Compound  System  Method  C-H separation at the saddle point for the dissociating bond [Å]  Absolute value of the transition-state imaginary frequency, frozen slab [1/cm]  net Bader charge on the adsorbate in the activated complex [e]  ΔZPE‡ (forward) [eV]
reaction Ru(tmm)(CO)3* → Ru(CH2C(CH)CH2)(CO)3* + H* on Ru(0001) precovered with 5.0 O per nm²  1.59 nm² cell, tmm: trimethylenemethane  rev-vdW-DF2  1.59  769  -0.62  -0.13